DFT results

Crystal & System & Theory & Closest Ti-Al approach [Å] & Closest Ti-Sc approach [Å] & Change in grain boundary normal expansion with respect to the clean boundary [Å] \\
\hline
Ti_Al substitution at the Σ5 (310)[001] STGB in Cu3Au-type Al3Sc & 1.89 solute atoms per nm² & r2SCAN & 2.64 & 3.09 & 0.03 \\